First-principles data

Q: What does PBEsol give for ZnGa2S4 in I-42m?
A: The energy relative to the P-42m structure is -0.03 meV/atom.